formula & symmetry & system & functional & remark & result \\
\hline
SbOBr (antimonyl bromide) & P4/nmm & - & r2SCAN+D4 & - & median ħω of optical transitions 5.462 eV \\
Cu4GaMnSnZn & P4/mmm & - & MACE-MPA-0 (machine-learned potential) & without LO-TO splitting & highest optical phonon frequency at Γ 214 1/cm \\
Al5Co4Ir & P4/mmm & - & optB88-vdW & doubtful: it includes the strain energy of another functional's geometry & enthalpy of formation -0.66 eV/atom \\
BiFe2NbO6 & R3 & - & optB88-vdW & - & largest local spin magnetic moment μ_spin 3.566 μB \\
Al3Co4Si & R3 & - & DFT-HSE06 & - & incompressibility 196 GPa \\
AlCu4Li & C2/m & - & DFT-r2SCAN & - & enthalpy of formation -0.11 eV/atom \\
Al2Co3Ir2Pt & Pmmm & biaxial ε∥ = +1%, (001) plane & HISS & - & calculated band gap 0.00 eV \\
Sc2AlCo3 & R-3m & on the lattice of Sc2FeCo3 & DFT-PBEsol & - & C33 258.2 GPa; C44 47.77 GPa; νH 0.341; speed of sound (longitudinal, polycrystalline) 6.556 km/s; isotropic aggregate VS 3.217 km/s; θD from elastic constants 456.0 K \\
Zn3PbHg2S6 & P1 & on the lattice of Zn3CdHg2S6 & DFT-PBEsol & - & θD from elastic constants 162.9 K \\
CsNa2Se4Ta & I-42m & - & AM05 & without LO-TO splitting & highest optical phonon frequency at Γ 273 1/cm \\
Pt2PbSn & Fdd2 & - & DFT-PBEsol & - & incompressibility 128 GPa \\
Ga2Sb2Se3Te3 & P2/m & - & r2SCAN+D3(BJ) & - & cell length a 7.019 angstrom; lattice parameter b 3.986 angstrom; c 9.937 angstrom; crystal density 6.112 g/cm^3; mean NN distance 2.696 angstrom; lattice angle β of the conventional cell 101.5 degrees \\